DFT results

Hg<sub>4</sub>Se<sub>3</sub>S in Cc, #9
functional: r2SCAN+D3(BJ)
remark: doubtful: the cells may differ in a second way, such as a distortion that only some of them made, so their differences needn't come from the stated change
R at 589 nm: 31.73 %

SrPbH<sub>2</sub>O<sub>2</sub>ClBr in P3m1, #156, +1.6% uniaxial strain along [11-20]
functional: DFT-HSE06
average lateral strain: -0.518 %

Hg<sub>3</sub>ZnSTe<sub>3</sub> in R3m, #160
functional: Stillinger-Weber (force field)
remark: without LO-TO splitting
ω<sub>max</sub>(Γ): 323 1/cm

Ag2ZnSnSTe3 in Cm, -2% biaxial strain in the (001) plane
functional: DFT-r2SCAN
atomic volume: 29.1 Å³ per atom

Pb<sub>5</sub>SSe<sub>4</sub> in Immm, #71
functional: DFT-r2SCAN
atomic volume: 28.9 Å³ per atom

intermetallic Y<sub>3</sub>PdZn<sub>2</sub> in P4/mmm, #123, +2.4% uniaxial strain along [001], other dimensions held
functional: DFT-PBEsol
D(E) averaged from about 0.2 eV below to about 0.2 eV above E<sub>F</sub>: 0.717 states/eV per atom
strain energy per atom: 3.282 meV atom⁻¹
applied uniaxial stress (σ > 0 for tension): 2.529 GPa

2H-CuAlO<sub>2</sub>, +2.4% uniaxial strain along [11-20]
functional: DFT-HSE06
calculated minimum direct band gap: 3.979 eV
strain energy per atom: 4.655 meV atom⁻¹
applied uniaxial stress (σ > 0 for tension): 6.236 GPa

rubidium strontium zinc sulfide Rb<sub>2</sub>SrZn<sub>2</sub>S<sub>4</sub> in C2/m, #12
functional: TASK
electron effective mass m*: 0.57 m_e